DFT results

Compound; System; Functional; Remark; Result
gaseous SF3Br⁻; doublet, anion of: bromotrifluorosulfur; ωB97X-D3(BJ); -; "distance from the S centre to the nearest ligand F atom 1.600 angstrom; maximum centre-to-ligand S–F distance 1.726 angstrom; r(S-Br) 2.755 angstrom; smallest angle between S–Br and S–F bonds at the same S atom 90 °; maximum Br-S-F angle 95 °; minimum F-S-F angle 87 °"
TiN(111) bearing a full monolayer of O on the next N sites, one third of them capped with H, vs. amorphous SiO2 at 4.1 OH/nm²; initial uptake of MoO2Br2 with no inhibitor, partial pressure of the precursor: 10 Pa; transition-state theory on rev-vdW-DF2//r2SCAN+rVV10 (no better than guessing on published processes); "this method missed its lab check on sticking probabilities; first steps on ideal surfaces, not a film's selectivity; one patch of a glass that a learned potential made; the limits are for a further step that takes 1 s or no time; the slab has a lower form; this approach missed its lab check on selectivity; uptake on oxidised TiN may be too low"; "lower bound on log₁₀(r_TiN,ox/r_SiO2) for oxidized TiN at 250 °C -0.5; lower bound on log₁₀(r_TiN,ox/r_SiO2) for oxidized TiN at 400 °C -0.3; lower bound on log₁₀(r_TiN,ox/r_SiO2) for oxidized TiN at 550 °C -0.2; log10 of the oxidized-TiN/SiO2 uptake rate ratio, upper limit, at 250 °C 6.5; log10 of the oxidized-TiN/SiO2 uptake rate ratio, upper limit, at 400 °C 6.2; log10 of the oxidized-TiN/SiO2 uptake rate ratio, upper limit, at 550 °C 5.9"
gaseous SnCl3(StBu); name: (tert-butanethiolato)trichlorotin; ωB97X-D3(BJ); -; "r(Sn-Cl) (center to ligand) 2.299 angstrom; r(Sn-S) 2.331 angstrom; minimum Cl-Sn-Cl angle 105 °; largest Cl–Sn–Cl bond angle 107 °; smallest angle between Sn–Cl and Sn–S bonds at the same Sn atom 107 °; maximum Cl-Sn-S angle 115 °"
gas-phase dissociative electron attachment e⁻ + Zr(NEt2)2 → Zr(NEt2) + NEt2⁻; -; r2SCAN-D4//ωB97X-D3(BJ); "not checked against measurements; a ground state's spin is unsure"; 0 K thermochemical limit for the reaction 3.24 eV
aqueous [Ge(HPO4)(OH)3]⁻ ion; "tetrahedral, singlet, ligand bound by 1 phosphoryl O, protonated at phosphoryl O; ligand, in any protonation state: phosphate"; ωB97M-V/SMD//B3LYP-D4 with no outer waters; -; "HOMO eigenvalue -10.313 eV; E_LUMO (possibly a diffuse state) 0.553 eV; continuum solvation energy -316.2 kJ mol⁻¹; dipole moment about the center of mass 13.81 D"
AlCl3 adsorbed on amorphous HfO2 with 6.7 OH per nm²; coverage 0.84 per nm², intact; r2SCAN+rVV10; "one small patch, and a learned potential made the glass; a bond of the surface opens"; "adsorbate net charge from Bader analysis 0.02 e; vacuum level shift ΔE_vac due to adsorption 0.70 eV"
Ge(100)-(2×1) with every dimer capped by one SH and one H, the SH groups aligned on one side of the row; "surface Ge atom (bonded to H and 3 Ge; 2.1 Å below the surface's top heavy atom; one of 4 alike)"; r2SCAN+rVV10; -; "d(Ge–H) 1.54 angstrom; minimum Ge–Ge bond length 2.45 angstrom; maximum Ge–Ge bond length 2.51 angstrom"
amorphous In-Ga-Zn-O (In:Ga:Zn = 1:3:6); "O atom (bonded to 4 Zn; 3.27 Å from the defect) at interstitial H (charge +1; as a hydroxyl; nearest metals Zn at 2.4 Å, Zn at 2.5 Å, Zn at 2.7 Å, Ga at 2.9 Å and In at 2.9 Å)"; r2SCAN; "not checked against measurements; a learned potential made the glass; without the cell's charged background, about 0.2 eV higher per unit of positive charge; with the core hole its sign may differ"; "ΔEB(O 1s, initial state) with respect to the pristine-film O average 0.26 eV; initial-state O 1s core-level shift (CLS) from the same atom's binding energy in the pristine structure 0.10 eV"